First-principles data

## galena (PbS) [Fm-3m, cubic], (001)-oriented surface, 12.0 Å thick layer
PBE results
conduction band minimum below the vacuum level: 3.2 eV
experiment: PbS (Fm-3m): electron affinity = 4.6 eV (300 K)

## Si2CGe [P3m1]
PBE results
volume per atom: 16 A^3/atom

## β-H2NiO2, free-standing 2D crystal, 1 layer thick
r2SCAN+rVV10 results
magnetic moment per atom: 0.4 μB/atom

## (001)-oriented FeMo2 surface [Fmmm, orthorhombic], 12.9 Å thick layer
PBE results
magnetic moment per atom: 0.8 μB/atom

## (001)-oriented monoclinic HfO2 surface, 7.9 Å thick layer
LDA results
remark: doubtful: it includes the strain energy of another functional's geometry
γ_surf: 1.9 J m-2

## IPZn2 [P3m1, trigonal]
PET-OMat-S (machine-learned potential) results
minimum optical phonon frequency ω_min at the Γ point (imaginary modes negative): 46.96 cm-1

## Co3NTi [Pm-3m, cubic]
LDA results
magnetic moment per atom: 0.4 μB/atom

## nickeline (NiAs) [P63/mmc], neutral Ni-on-As antisite, 32-atom cell
r2SCAN results
near-Fermi-level density of states (DOS, window half-width ≈ 0.4 eV): 0.615 states/eV per atom